| Crystal | Space group | Theory | Remark | D(E) averaged from about 0.4 eV below to about 0.4 eV above EF [states/eV per atom] | Mixing energy relative to BaAuO2 and SrAuO2 in the R-3m structure [meV per atom] |
|---|---|---|---|---|---|
| barium strontium gold oxide BaSr2Au3O6 | C2/m, no. 12 | hybrid DFT (HSE06) | doubtful: the cells may differ in a second way, such as a distortion that only some of them made, so their differences needn't come from the stated change | 0.720 | -16.84 |